Calculated properties

[RPBE] ZrMoP in No. 189, (11-21)-oriented surface: adsorption energy of whole N2 in RPBE = -1.33 eV
[RPBE] ZrV2Ru5Ge2 in No. 166, (0001)-oriented surface: adsorption energy of whole N2 in RPBE = -1.22 eV
[RPBE] LuRu2P2 in No. 139, (001)-oriented surface: adsorption energy of whole N2 in RPBE = -0.45 eV
[RPBE] ErNi2Si2 in No. 139, (103)-oriented surface: adsorption energy of whole N2 in RPBE = -0.27 eV
[RPBE] DyNi2Ge2 in I4/mmm, (103) surface: adsorption energy of whole N2 in RPBE = -0.20 eV
[RPBE] Th2RuPtPb in No. 26, (120)-oriented surface: adsorption energy of whole N2 in RPBE = -0.43 eV
[RPBE] W4TcP5 in No. 5, (100)-oriented surface: adsorption energy of whole N2 in RPBE = -0.52 eV
[RPBE] hexagonal CoNiP in No. 189, (11-21)-oriented surface: adsorption energy of whole N2 in RPBE = -0.15 eV
[RPBE] CaLaPdGa in Amm2, (001) surface: adsorption energy of whole N2 in RPBE = -0.36 eV
[RPBE] Er2Ni2Ga in No. 71, (001)-oriented surface: adsorption energy of whole N2 in RPBE = -0.30 eV